Simulation summary

At the rev-vdW-DF2 level, Ru(acac)2(CO)2 adsorbed on Ru(10-11) (acac: acetylacetonate) shows a shortest ruthenium-ruthenium bond from adsorbate to surface of 2.73 Å, a minimum adsorbate–surface C–Ru distance of 1.97 Å, a minimum adsorbate–surface H–Ru distance of 1.90 Å, a minimum adsorbate–surface O–Ru distance of 2.03 Å, a length of the longest C-H bond within the adsorbed species of 1.17 Å and a largest C-C bond length inside the adsorbate of 1.52 Å.